Simulation summary

DFT-r2SCAN run on Ca3Ni7Ge2 (space group R-3m, rhombohedral) finished: D(E) averaged from about 0.4 eV below to about 0.4 eV above E_F = 0.568 states/eV per atom, isotropic shear modulus μ (Hill approximation) = 52.77 GPa, Young's modulus (Voigt–Reuss–Hill average) = 135.6 GPa, elastic stiffness coefficient c11 = 166.4 GPa, elastic stiffness coefficient c12 = 60.40 GPa, elastic stiffness coefficient c13 = 72.12 GPa
optB86b-vdW run on Au12AgZn3 (space group P4/mmm, tetragonal) finished: D(E) averaged from about 0.4 eV below to about 0.4 eV above E_F = 0.298 states/eV per atom
MS1 run on SrAuSi (space group P63/mmc, hexagonal), neutral Si on the Au site, periodic cell with 24 atoms (remark: doubtful) finished: D(E) averaged from about 0.4 eV below to about 0.4 eV above E_F = 0.353 states/eV per atom
HSEsol run on TiNbW4N6 (space group Pmm2, orthorhombic), neutral W vacancy (site 1 of 2), periodic cell with 48 atoms finished: D(E) averaged from about 0.4 eV below to about 0.4 eV above E_F = 0.240 states/eV per atom
DFT-r2SCAN run on Ti5Se4 (space group I4/m, tetragonal), W incorporated on the Ti sublattice (7-fold site), 1-in-15 replacement finished: D(E) averaged from about 0.4 eV below to about 0.4 eV above E_F = 0.643 states/eV per atom
vdW-DF3-opt1 run on chromium gallium carbide MAX phase, Ag incorporated on the Ga sublattice, 1-in-8 replacement finished: D(E) averaged from about 0.4 eV below to about 0.4 eV above E_F = 0.866 states/eV per atom
r2SCAN+SOC run on NbRh (space group P2/m, monoclinic) finished: D(E) averaged from about 0.4 eV below to about 0.4 eV above E_F = 0.924 states/eV per atom
HSEsol run on K3TiNb2O9 (space group P-3m1, trigonal), neutral K vacancy (site 1 of 2), periodic cell with 30 atoms finished: D(E) averaged from about 0.4 eV below to about 0.4 eV above E_F = 0.377 states/eV per atom
DFT-r2SCAN run on NbRuGe (space group P-6m2, hexagonal), neutral Ru on the Ge site, periodic cell with 36 atoms finished: D(E) averaged from about 0.4 eV below to about 0.4 eV above E_F = 0.611 states/eV per atom
AM05 run on La2ZnGe (space group Fm-3m), Ca substituting for La, 1 in 16 finished: D(E) averaged from about 0.4 eV below to about 0.4 eV above E_F = 0.674 states/eV per atom
r2SCAN+SOC run on Y2Rh5P2 (space group P4/mmm, tetragonal), Se incorporated on the P sublattice, 1-in-8 replacement finished: D(E) averaged from about 0.4 eV below to about 0.4 eV above E_F = 0.436 states/eV per atom
optPBE-vdW run on Mg2Zn3Al (space group R-3m, rhombohedral), Cu incorporated on the Zn sublattice, 1-in-12 replacement finished: D(E) averaged from about 0.4 eV below to about 0.4 eV above E_F = 0.336 states/eV per atom
rMS-RPBEl run on rutile-type iridium oxide, Li incorporated on the Ir sublattice, 1-in-8 replacement finished: D(E) averaged from about 0.4 eV below to about 0.4 eV above E_F = 0.459 states/eV per atom
r2SCAN+SOC run on Ir3Si (space group I4/mcm, tetragonal), Mo incorporated on the Ir sublattice (12-fold site), 1-in-24 replacement finished: D(E) averaged from about 0.4 eV below to about 0.4 eV above E_F = 0.584 states/eV per atom
DFT-HSE06 run on Au3Ag2In (space group Pmmn, orthorhombic), neutral Ag vacancy, periodic cell with 24 atoms finished: D(E) averaged from about 0.4 eV below to about 0.4 eV above E_F = 0.237 states/eV per atom
DFT-HSE06 run on Zr6CoSe2 (space group P31m, trigonal), neutral Zr vacancy (11-fold site), periodic cell with 27 atoms finished: D(E) averaged from about 0.4 eV below to about 0.4 eV above E_F = 0.550 states/eV per atom
DFT-r2SCAN run on FePd2O6, Pt incorporated on the Pd sublattice in a sheet, 1-in-8 replacement (remark: doubtful: the cells may be in different spin or electronic states, so their differences needn't come from the stated change) finished: D(E) averaged from about 0.4 eV below to about 0.4 eV above E_F = 0.258 states/eV per atom, spin polarisation in the vicinity of the Fermi level = 19.00 %, net spin magnetic moment per cell = 14.8 μB, maximum local spin moment = 3.473 μB
rVV10 run on Mo3VS3Te5 (space group P1, triclinic), Ta incorporated on the Mo sublattice (site 1 of 3), 1-in-6 replacement (remark: doubtful: it relaxed to a cell whose proportions differ from the given one's by over 8%) finished: D(E) averaged from about 0.4 eV below to about 0.4 eV above E_F = 0.518 states/eV per atom
DFT-r2SCAN run on Ti2WTa2C5 (space group R3m, rhombohedral), neutral interstitial C, periodic cell with 40 atoms finished: D(E) averaged from about 0.4 eV below to about 0.4 eV above E_F = 0.240 states/eV per atom
DFT-PBEsol run on La2BiS (space group R-3m, rhombohedral), Ba incorporated on the La sublattice, 1-in-14 replacement finished: D(E) averaged from about 0.4 eV below to about 0.4 eV above E_F = 0.454 states/eV per atom
r2SCAN+rVV10 run on Pt3TeSSe4 (space group P3m1, trigonal), Bi incorporated on the Te sublattice, 1-in-4 replacement finished: D(E) averaged from about 0.4 eV below to about 0.4 eV above E_F = 0.218 states/eV per atom
r2SCAN-L run on NbW3CN3 (space group Cm, monoclinic), Bi incorporated on the W sublattice (next to 1 C and 5 N), 1-in-9 replacement finished: D(E) averaged from about 0.4 eV below to about 0.4 eV above E_F = 0.331 states/eV per atom
DFT-PBEsol run on C15 PuIr2 finished: D(E) averaged from about 0.4 eV below to about 0.4 eV above E_F = 2.131 states/eV per atom, spin polarisation in the vicinity of the Fermi level = 72.18 %, maximum local spin moment = 4.759 μB
DFT-r2SCAN run on Cs2NbClI5 (space group I4mm, tetragonal) finished: D(E) averaged from about 0.4 eV below to about 0.4 eV above E_F = 0.783 states/eV per atom
vdW-DF2 run on CoNi4 (space group C2/m, monoclinic) finished: D(E) averaged from about 0.4 eV below to about 0.4 eV above E_F = 1.521 states/eV per atom, spin polarisation in the vicinity of the Fermi level = -65.37 %, maximum local spin moment = 1.706 μB
BEEF-vdW run on Ti3Ni13 (space group P-6m2, hexagonal), vanadium incorporated on the Ti sublattice (site 1 of 2), 11.1% V doping finished: D(E) averaged from about 0.4 eV below to about 0.4 eV above E_F = 1.065 states/eV per atom, spin polarisation in the vicinity of the Fermi level = -17.66 %, net spin magnetic moment per cell = 4.837 μB, maximum local spin moment = 0.486 μB
rev-vdW-DF2 run on SrCaAuSi3 (space group Fmmm, orthorhombic), neutral Sr on the Ca site, periodic cell with 24 atoms finished: D(E) averaged from about 0.4 eV below to about 0.4 eV above E_F = 0.214 states/eV per atom
DFT-r2SCAN run on TaWCr2 (space group Fm-3m, cubic), neutral Cr vacancy, periodic cell with 32 atoms finished: D(E) averaged from about 0.4 eV below to about 0.4 eV above E_F = 0.701 states/eV per atom
DFT-r2SCAN run on EuZn2 (space group Imma) finished: D(E) averaged from about 0.4 eV below to about 0.4 eV above E_F = 1.692 states/eV per atom, spin polarisation in the vicinity of the Fermi level = 67.26 %, maximum local spin moment = 6.902 μB
MVS run on cobalt distannide (space group I4/mcm, tetragonal) finished: D(E) averaged from about 0.4 eV below to about 0.4 eV above E_F = 0.493 states/eV per atom
PBEsol+SOC run on L12 MnNi3 (space group Pm-3m) finished: D(E) averaged from about 0.4 eV below to about 0.4 eV above E_F = 1.180 states/eV per atom, maximum local spin moment = 3.166 μB, highest atom-resolved orbital moment m_L in absolute value = 0.024 μB [observed: ordered moment = 3.2 μB (for Mn, ordered alloy)]
DFT-r2SCAN run on RbMnP (space group P4/nmm, tetragonal), neutral P vacancy, periodic cell with 24 atoms finished: D(E) averaged from about 0.4 eV below to about 0.4 eV above E_F = 0.639 states/eV per atom, spin polarisation in the vicinity of the Fermi level = -12.90 %, net spin magnetic moment per cell = 19.61 μB, maximum local spin moment = 2.963 μB